Calculations on a neutral iron-on-manganese antisite defect in MnFeCo$_{3}$Ni$_{3}$ (R-3m) (32-site supercell, all Δμ = 0 relative to the elemental phases) with GGA-PBEsol yield an E$_{f}$ of -0.3 eV.

Calculations on a neutral Li interstitial in Zr3HfO8 (Amm2) (24-atom cell, from the pure elements) with PW91 (remark: doubtful: it includes the strain energy of another functional's geometry) yield an E$_{f}$ of 1.8 eV.

Calculations on a neutral N interstitial in TaNbN2 (P-6m2) (32-atom cell, from the pure elements) with GGA-PBE yield an E$_{f}$ of 4.6 eV.

With LDA, we obtain for a neutral molybdenum interstitial in MoNbS$_{4}$ (P-6m2) (24-site supercell, all Δμ = 0 relative to the elemental phases) (remark: doubtful: it includes the strain energy of another functional's geometry) an E$_{f}$ of -0.7 eV.

With PET-OMAD-S (machine-learned potential), we obtain for a neutral zirconium interstitial in ZrPtSi (Pnma) (24-site supercell, all Δμ = 0 relative to the elemental phases) an E$_{f}$ of 7.7 eV.

Calculations on a neutral oxygen interstitial in Be$_{5}$ZnO$_{6}$ (Cm) (36-site supercell, all Δμ = 0 relative to the elemental phases) with MACE-MPA-0 (machine-learned potential) yield an E$_{f}$ of 1.8 eV.

Calculations on a neutral Li-on-Ta antisite in Li2TaNbO6 (R3) (40-atom cell, from the pure elements) with optB88-vdW (remark: doubtful: it includes the strain energy of another functional's geometry) yield an E$_{f}$ of 12.5 eV.

Calculations on a neutral vacancy on the carbon sublattice (next to 4 V and 2 Zr) in ZrVC$_{2}$ (P4/mmm) (+1.5% biaxial (001) strain, 32-atom supercell, elemental reference states) with r²SCAN yield an E$_{f}$ of -1.3 eV.

Calculations on a neutral vacancy on the zinc sublattice (site 2 of 3) in MgZn$_{3}$O$_{4}$ (Pm) (32-site supercell, all Δμ = 0 relative to the elemental phases) with GGA-PBE (remark: doubtful: it includes the strain energy of another functional's geometry) yield an E$_{f}$ of 6.2 eV.

Calculations on a neutral Li interstitial in WMoS4 (P-6m2) (24-atom cell, from the pure elements) with PET-MAD-S 1.6+D3(BJ) (machine-learned potential) yield an E$_{f}$ of -1.5 eV.

With r2SCAN+rVV10, we obtain for a neutral molybdenum-on-tungsten antisite defect (site 2 of 3) in W$_{3}$MoS$_{2}$Se$_{6}$ (Pm) (24-site supercell, all Δμ = 0 relative to the elemental phases) (remark: doubtful: it includes the strain energy of another functional's geometry) an E$_{f}$ of -0.4 eV.

Calculations on a neutral phosphorus-on-indium antisite defect (next to 3 As and 1 P) in In$_{2}$AlP$_{2}$As (P3m1) (24-site supercell, all Δμ = 0 relative to the elemental phases) with GGA-PBE yield an E$_{f}$ of 1.8 eV.

With RPBE, we obtain for a neutral Ga vacancy (site 4 of 4) in InGa4N5 (R3m) (30-atom cell, from the pure elements) (remark: doubtful: it includes the strain energy of another functional's geometry) an E$_{f}$ of 6.5 eV.

With MACE-MPA-0 (machine-learned potential), we obtain for a neutral vacancy on the oxygen sublattice (site 2 of 2) in GaAlO$_{3}$ (R32) (40-site supercell, all Δμ = 0 relative to the elemental phases) an E$_{f}$ of 5.4 eV.

With GGA-PBEsol, we obtain for a neutral vacancy on the gallium sublattice in BaCaGa$_{4}$O$_{8}$ (Imm2) (28-site supercell, all Δμ = 0 relative to the elemental phases) an E$_{f}$ of 9.7 eV.

Calculations on a neutral germanium-on-tellurium antisite defect (site 3 of 4) in Sn$_{4}$GeSeTe$_{4}$ (Cm) (30-site supercell, all Δμ = 0 relative to the elemental phases) with MACE-MPA-0 (machine-learned potential) yield an E$_{f}$ of 1.3 eV.